Calculated properties

Pb2TiHfO6 (Pmm2), -2% biaxial strain in the (001) plane
functional: optB88-vdW
remark: doubtful
electron effective mass: 1.10 m₀

BaCaMg4Sb4 (P2/m)
functional: PBEsol
electron effective mass: 0.29 m₀

BiAsO4 (I41/a), -2% biaxial strain in the (001) plane
functional: PBE
electron effective mass: 0.60 m₀

Na2Li3F5 (I4/mmm), +3% biaxial strain in the (001) plane, other dimensions held
functional: PBEsol
electron effective mass: 0.77 m₀

alpha-boron suboxide
functional: BLYP
electron effective mass: 0.36 m₀

SnSi2O6 (C222), at 2.5 GPa
functional: r2SCAN
electron effective mass: 0.62 m₀

Cu3NbSe3S (R3m)
functional: PBE+D3(BJ)-ATM
electron effective mass: 1.11 m₀

MgZn5O6 (Cm), -1.2% biaxial strain in the (001) plane
functional: PBE
electron effective mass: 0.19 m₀

alpha-BeCl2 (Ibam), +1% biaxial strain in the (100) plane
functional: rVV10
electron effective mass: 0.42 m₀

Ga5AlSb6 (P3m1), at 4.5 GPa
functional: PBE
electron effective mass: 0.03 m₀

SrAl2B2O7 (R32)
functional: r2SCAN
electron effective mass: 0.54 m₀

ScAlN2 (P4/mmm)
functional: r2SCAN
electron effective mass: 0.28 m₀

K2Hg3Sn2S8 (C2)
functional: PBEsol
electron effective mass: 0.37 m₀

NaHHf2O5 (Cm)
functional: r²SCAN+D3(BJ)
electron effective mass: 0.64 m₀

Ge2Y2O5 (P-3m1)
functional: rev-vdW-DF2
electron effective mass: 0.42 m₀

W3MoSe8 (Pmm2)
functional: rev-vdW-DF2
remark: doubtful
electron effective mass: 0.71 m₀